Simulation summary

When the reaction Mo(PhEt)2 → C16H19Mo* + H* (by C-H scission; Mo(PhEt)2 = bis(ethylbenzene)molybdenum) at a full inhibitor layer of bis(dimethylamino)dimethylsilane (bound by SiMe2(NMe2)2 → SiC6H17N2* + ½ H2; 2.0 per nm²) on clean Mo(110) surface (1.54 nm² periodic slab, gas held at 10 Pa) is calculated with transition-state theory on rev-vdW-DF2//r2SCAN+rVV10 (remark: not checked against measurements; the inhibitors move aside, over an unknown barrier; with estimated vibrations), the Arrhenius activation energy of the reaction from the adsorbed state (250 °C) is 1.17 eV, the log10 of the rate constant of the reaction from the adsorbed state in s⁻¹ (250 °C) is 1.2 and the log10 of the reverse rate constant in s⁻¹ (250 °C) is 3.8.